Li5Sr3Ag2 [P4/mbm, No. 127] | DFT-r2SCAN | magnetic moment per atom 0.00 μB per atom
Y5CuPb3 [P63/mcm, No. 193] | r2SCAN, from the Fermi surface | average Drude plasma frequency 2.14 eV
KSn3As3 [Pnma, No. 62] | Boltzmann equation in r2SCAN+rVV10 | relative coherence contribution to the lattice thermal conductivity at 300 K (BTE, r2SCAN) 5.86 % | ratio of the largest to the smallest principal lattice thermal conductivity at 300 K in r2SCAN with van der Waals interactions 9.95 | lowest directional κ_L at 300 K (r2SCAN+vdW) 0.33 W/m-K | average frequency-normalised phonon broadening at 300 K from r2SCAN including dispersion interactions 1.3 % | r2SCAN BTE lattice thermal conductivity at 300 K, averaged over x, y and z 1.47 W/m-K
TaW7 [Im-3m, No. 229] | DFT-r2SCAN | computed E_g 0.00 eV
BeGeP2 [I-42d] | AMSET without the carriers' screening of phonons (r2SCAN's bands fitted to HSE06's, with spin-orbit coupling) | n-type carrier mobility at 900 K computed with AMSET 94 cm² V⁻¹ s⁻¹ | peak n-type thermoelectric power factor S²σ at 900 K from AMSET 70.6 μW/(cm K²) | n-type Seebeck coefficient S (10¹⁹ cm⁻³, 900 K, AMSET) -437 μV/K | zT_max (n-type, 900 K, assumed κ_lat) 1.86 | μ_e (AMSET, 900 K, second-best axis) 112 cm² V⁻¹ s⁻¹ | electron POP scattering rate at 900 K (undoped crystal) 35.4 per ps
Ba3Cu4As4(1 0 -1) surface [C2/m, No. 12] | DFT-r2SCAN | surface energy σ 0.66 J/m²
Mg2Cd3Se5 [I-4m2] | r2SCAN+rVV10 | r2SCAN-BTE phonon thermal conductivity at 300 K, maximised over all directions 5.23 W/m-K
LaGeSi [Imma] | DFT-r2SCAN | ρ 5.79 g/cm³ | formation energy with respect to competing phases 17 meV atom⁻¹ | cohesive energy (E_coh) 4.88 eV atom⁻¹ | DOS(E_F) 0.47 per eV per atom
Sr3Hg2 [P4/mbm] | DFT-r2SCAN | energy width ΔE of the transparent range above the lowest plasmon resonance 0.00 eV | width of the energy window where the principal components of Re ε differ in sign 0.00 eV | chroma in the L*a*b* color space 6 | CIELAB lightness 87 | CIELAB red–green component 2 | b* -5
DyIr2Si2(1 1 2) surface [P4/nmm, No. 129] | DFT-r2SCAN | work function φ 4.35 eV
DyAgHg [P63/mmc, No. 194] | DFT-r2SCAN | bulk modulus 76 GPa
NaSc3Se4 [P63/mmc, No. 194] | DFT-r2SCAN | ρ 4.52 g/cm³ | formation energy with respect to competing phases 24 meV atom⁻¹ | cohesive energy (E_coh) 4.72 eV atom⁻¹ | DOS(E_F) 0.46 per eV per atom
BaLaO [P4/nmm, No. 129] | r2SCAN+rVV10 | mean atomic volume 38.4 Å³ per atom
CuGeON [Pmc21, No. 26] | DD-r2SCANH with spin-orbit coupling | lowest direct band-to-band transition energy minus band gap in DD-r2SCANH 0.29 eV
SrGe2O3 [Cmcm, No. 63] | r2SCAN+rVV10 | magnetic moment per atom 0.00 μB per atom
TlScSe2 [R-3m, No. 166] | G0W0 with spin-orbit coupling | computed E_g 1.28 eV
Sc6TeO12 [R-3] | DFT-HSE06 | computed direct gap E_g^dir 5.47 eV | computed band gap in the presence of spin-orbit coupling 5.47 eV
spinel CdMn2O4 | DFT-r2SCAN | ρ 5.70 g/cm³ | formation energy with respect to competing phases -17 meV atom⁻¹ | cohesive energy (E_coh) 4.57 eV atom⁻¹
Sc2Ni3 [I4/mmm, No. 139] | DFT-r2SCAN | r.m.s. velocity on the Fermi surface 3.78 10⁵ m/s | plasma energy along the a direction 3.76 eV | plasma frequency along the b axis 3.76 eV | plasma energy along the c direction 4.16 eV
Sc4In2O9 [P-3c1, No. 165] | DFT-r2SCAN | ρ 5.08 g/cm³ | formation energy with respect to competing phases 45 meV atom⁻¹ | cohesive energy (E_coh) 6.24 eV atom⁻¹
NaAs [P212121, No. 19] | DFT-r2SCAN | κ_ph,a (300 K, r2SCAN BTE) 1.09 W/m-K | κ_lat,b (300 K, BTE, r2SCAN) 0.63 W/m-K | c-axis κ_lat at 300 K from first-principles Boltzmann transport (r²SCAN) 0.64 W/m-K | MFP below which phonons contribute 50% of κ_lat at 300 K (r²SCAN, BTE) 8.4 nm | isotope-pure κ_ph at T = 300 K, averaged over directions (BTE, r2SCAN) 0.79 W/m-K | 4-phonon to total scattering rate ratio for heat-carrying modes (phonon BTE, r2SCAN, 300 K) 13.7 %
antiperovskite Ti3AlN | DFT-r2SCAN | bulk modulus 174 GPa
TiS [P-6m2] | DFT-r2SCAN | ρ 4.47 g/cm³ | formation energy with respect to competing phases -125 meV atom⁻¹ | cohesive energy (E_coh) 5.45 eV atom⁻¹ | DOS(E_F) 0.15 per eV per atom [observed: TiS (P63/mmc): density 4.46 g/cm³]
TiV2Cr(0 1 0) surface [Immm, No. 71] | DFT-r2SCAN | surface energy σ 2.33 J/m²
Ga4SnSe7 [Pc, No. 7] | DFT-HSE06 | minimum vertical separation between the two lowest conduction bands near the CBM (HSE06, up to 5 eV) 0.08 eV
Ca6SnO8 [Fm-3m, No. 225] | Boltzmann equation in r2SCAN | relative coherence contribution to the lattice thermal conductivity at 300 K (BTE, r2SCAN) 4.38 % | ratio of κ_L in the most conductive direction to that in the least conductive at 300 K (Boltzmann transport, r²SCAN) 1.00 | worst-direction phonon thermal conductivity k_ph at 300 K (Boltzmann transport, r2SCAN) 8.66 W/m-K | r2SCAN BTE mode-averaged phonon linewidth normalized by frequency at 300 K 1.66 % | r2SCAN direction-averaged lattice thermal conductivity κ_L at 300 K 8.7 W/m-K
TiTa2Nb2 [C2/m] | DFT-PBEsol | magnetic moment per atom 0.00 μB per atom
Ag2AlBS4 [I-4, No. 82] | a fit to the RPA's screening (on r2SCAN's bands) | inverse range of the dielectric screening 1.32 Å⁻¹
Mg2PbSiP4 [I-4, No. 82] | Boltzmann equation in r2SCAN | relative coherence contribution to the lattice thermal conductivity at 300 K (BTE, r2SCAN) 1.00 % | ratio of κ_L in the most conductive direction to that in the least conductive at 300 K (Boltzmann transport, r²SCAN) 1.12 | worst-direction phonon thermal conductivity k_ph at 300 K (Boltzmann transport, r2SCAN) 11.59 W/m-K | r2SCAN BTE mode-averaged phonon linewidth normalized by frequency at 300 K 0.70 % | r2SCAN BTE lattice thermal conductivity at 300 K, averaged over x, y and z 12.51 W/m-K
Fe7Ge(1 1 0) surface [Fm-3m, No. 225] | DFT-r2SCAN | surface energy σ 2.17 J/m²
Te2O5 [P21, No. 4] | an optimally tuned hybrid (PBE-based, with a spin-orbit correction) | offset of the lowest direct gap above the band gap, calculated with the optimally tuned hybrid 0.21 eV
GdTaO4 [P2/c, No. 13] | DFT-HSE06 | computed direct gap E_g^dir 6.08 eV